First-principles data

| Formula | Symmetry | System | Functional | Remark | Energy of substitution [eV] |
|---|---|---|---|---|---|
| NaMgSb | P4/nmm | calcium at the magnesium position, 1/16 substitution | GGA-PBEsol | - | -0.40 |
| ordered SnMoS₃.₅Te₀.₅ | Cm | selenium at the sulfur position (site 4 of 5), 1/28 substitution | optB88-vdW | doubtful: it includes the strain energy of another functional's geometry | 0.47 |
| rocksalt lead(II) selenide | - | palladium at the lead position, 1/16 substitution | r²SCAN+rVV10 | doubtful | 2.12 |
| hafnium pentatelluride | Cmcm | tin at the hafnium position, 1/6 substitution | PET-OMAD-S (machine-learned potential) | doubtful: it includes the strain energy of another functional's geometry | 3.47 |
| LaZrGe | I4/mmm | Ga substituting for Ge, 1 in 10 | LDA | doubtful: it includes the strain energy of another functional's geometry | 0.83 |
| CuAu-type copper indium sulfide | - | germanium at the indium position, 1/8 substitution | r²SCAN+rVV10 | - | 1.81 |
| magnesium heptaboride | C2/m | tin at the magnesium position (12-fold site), 1/8 substitution | r²SCAN+rVV10 | - | 5.96 |
| ZrZnInAl | Pmmm | magnesium at the indium position, 1/8 substitution | MACE-MPA-0 (machine-learned potential) | - | 0.09 |
| Hf₅PtZn₄ | P4/mmm | indium at the zinc position (next to 8 Hf, 1 Pt and 5 Zn), 1/16 substitution | r²SCAN | - | 0.51 |
| LaPtSn₂ | P2₁/m | potassium at the lanthanum position (15-fold site), 1/8 substitution | HSE | doubtful | 2.55 |
| PdNi₄In | F4̄3m | lead at the indium position, 1/4 substitution | HSE | doubtful: it includes the strain energy of another functional's geometry | 0.96 |
| BaRh₄Si₄ | I4/m | germanium at the silicon position, 1/12 substitution | SevenNet-l3i5 (machine-learned potential) | - | 0.69 |
| CaPt₄Ag | F4̄3m | indium at the silver position, 1/8 substitution | MACE-MPA-0 (machine-learned potential) | - | -0.89 |
| La2AlSi | Pmc21 | Ge substituting for Si, 1 in 8 | GGA-PBEsol | - | -0.26 |
| chi-WCo₃ | - | zinc at the cobalt position, 1/18 substitution | GGA-PBEsol | - | 0.78 |
| VMoN2 | P-6m2 | Ta substituting for V, 1 in 9 | BEEF-vdW | doubtful: it includes the strain energy of another functional's geometry | 0.34 |
| PtPdSi | P4/nmm | Ga substituting for Si, 1 in 8 | HSE | - | -0.20 |
| Ag₇Al | Pmmm | gold at the silver position (site 3 of 4), 1/28 substitution | r²SCAN | doubtful | -0.20 |
| YNiP2 | I-4m2 | Te substituting for P, 1 in 18 | PET-OMat-S (machine-learned potential) | - | 1.18 |
| Ba₂WO₃F₄ | Cc | bromine at the oxygen position (site 3 of 3), 1/12 substitution | HSE | - | 5.00 |
| kesterite copper zinc tin sulfide | - | silver at the zinc position, 1/4 substitution | MS1 | doubtful: it includes the strain energy of another functional's geometry | 1.50 |
| Ir₃ZnGa₂ | P4/mmm | magnesium at the zinc position, 1/4 substitution | r²SCAN | - | -0.56 |
| Pt2CuAl3 | P-4m2 | Ge substituting for Al (next to 4 Pt), 1 in 12 | HSE | - | 0.77 |
| ordered W₀.₅Mo₀.₅SSe | Pmm2 | fluorine at the sulfur position (next to 1 Mo and 2 W), 1/8 substitution | r²SCAN | doubtful: it includes the strain energy of another functional's geometry | -0.42 |